| crystal | theory | remark | result |
|---|---|---|---|
| 70B$_{2}$O$_{3}$–30Al$_{2}$O$_{3}$ glass (mol%) | r2SCAN meta-GGA | a learned potential made the glass | low-frequency dielectric constant 4.63 |
| 69.1ZrO$_{2}$–21.2Sc$_{2}$O$_{3}$–9.7SrO glass (mol%) | r2SCAN+rVV10 | a learned potential made the glass | density 4.857 g/cc; modulus of elasticity 129 GPa; average cation coordination 6.32; average bond length 2.165 Å; ΔE$_{f}$ -3.69 eV per atom |
| 94.2ZrO$_{2}$–5.8Al$_{2}$O$_{3}$ glass (mol%) | r2SCAN+rVV10 | a learned potential made the glass | density 5.281 g/cc; modulus of elasticity 130 GPa; average cation coordination 6.30; average bond length 2.106 Å; ΔE$_{f}$ -3.62 eV per atom |
| amorphous Zr92La8 oxynitride with 12% N | r2SCAN+rVV10 | a learned potential made the glass | density 5.645 g/cc; modulus of elasticity 140 GPa; average cation coordination 6.46; average bond length 2.175 Å; ΔE$_{f}$ -3.42 eV per atom |
| Ge$_{8}$S$_{83}$Te$_{9}$ glass | r2SCAN with HSE06's shift | a learned potential made the glass | n at 1550 nm 2.323 |
| 54SiO$_{2}$–46MgO glass (mol%) | r2SCAN+rVV10 | a learned potential made the glass | density 2.703 g/cc; modulus of elasticity 90.9 GPa; average cation coordination 4.36; average bond length 1.830 Å; ΔE$_{f}$ -2.99 eV per atom |
| As$_{24}$Ge$_{11.5}$Ga$_{10}$Se$_{54.5}$ glass | r2SCAN+D3 | a learned potential made the glass | formation energy E$_{f}$ -0.201 eV per atom |
| 50.8TiO$_{2}$–29.2ZnO–8.1Ta$_{2}$O$_{5}$–11.9GeO$_{2}$ glass (mol%) | r2SCAN+rVV10 | a learned potential made the glass | density 5.100 g/cc; modulus of elasticity 103 GPa; average cation coordination 5.17; average bond length 1.939 Å; ΔE$_{f}$ -2.73 eV per atom |
| amorphous Hf oxynitride with 35% N | r2SCAN meta-GGA | a learned potential made the glass | low-frequency dielectric constant 23.2 |
| amorphous Zn50In29Ga21 oxide | r2SCAN meta-GGA | a learned potential made the glass | low-frequency dielectric constant 13.1 |
| amorphous Ti68Ba18Nb14 oxide | r2SCAN meta-GGA | a learned potential made the glass | low-frequency dielectric constant 24.5 |
| amorphous In40Zn26Al23Sn11 oxide | r2SCAN+rVV10 | a learned potential made the glass | density 5.766 g/cc; modulus of elasticity 115 GPa; average cation coordination 5.00; average bond length 2.034 Å; ΔE$_{f}$ -2.06 eV per atom |
| 32.5Y$_{2}$O$_{3}$–39.7ZrO$_{2}$–27.8HfO$_{2}$ glass (mol%) | r2SCAN with HSE06's shift | a learned potential made the glass | computed E$_{Tauc}$ 5.30 eV; n at 633 nm 2.067 |
| As$_{24}$Sb$_{10}$Se$_{66}$ glass | HSE06 hybrid DFT | a learned potential made the glass | computed energy gap excluding band tails 2.08 eV |
| amorphous Al89Ba11 oxynitride with 43% N | r2SCAN+rVV10 | a learned potential made the glass | density 3.546 g/cc; modulus of elasticity 159 GPa; average cation coordination 4.56; average bond length 2.041 Å; ΔE$_{f}$ -2.36 eV per atom |
| Ge$_{16.5}$Se$_{70.1}$S$_{13.4}$ glass | r2SCAN+D3 | a learned potential made the glass | formation energy E$_{f}$ -0.0608 eV per atom |
| Ge$_{15}$As$_{7}$Se$_{78}$ glass | r2SCAN with HSE06's shift | a learned potential made the glass; this method failed a lab check: Tauc gap, between like materials | computed E$_{Tauc}$ 1.75 eV |
| amorphous Al64Zr36 oxide | r2SCAN with HSE06's shift | a learned potential made the glass | computed E$_{Tauc}$ 5.48 eV; n at 633 nm 1.893 |
| amorphous Zr56Hf44 oxide | r2SCAN with HSE06's shift | a learned potential made the glass | computed E$_{Tauc}$ 5.10 eV; n at 633 nm 2.161 |
| B$_{0.5}$Si$_{0.5}$O$_{0.7}$N$_{0.7}$ glass | r2SCAN with HSE06's shift | a learned potential made the glass | computed E$_{Tauc}$ 4.97 eV; n at 633 nm 1.707 |
| amorphous Zr55Hf32Si7Al6 oxynitride with 34% N | r2SCAN+rVV10 | a learned potential made the glass | density 6.756 g/cc; modulus of elasticity 160 GPa; average cation coordination 5.94; average bond length 2.112 Å; ΔE$_{f}$ -2.89 eV per atom |
| Al$_{0.83}$Hf$_{0.1}$Si$_{0.07}$O$_{0.809}$N$_{0.517}$ glass | r2SCAN meta-GGA | a learned potential made the glass | low-frequency dielectric constant 10.8 |
| Ge$_{8}$Te$_{75}$Se$_{17}$ glass | r2SCAN+rVV10 | a learned potential made the glass | density 5.424 g/cc; modulus of elasticity 17.7 GPa; mean coordination number 2.36; average bond length 2.719 Å; ΔE$_{f}$ 0.0662 eV per atom |
| 79.5ZnO–10.8In$_{2}$O$_{3}$–9.6Ga$_{2}$O$_{3}$ glass (mol%) | r2SCAN with HSE06's shift | a learned potential made the glass | n at 633 nm 2.073 |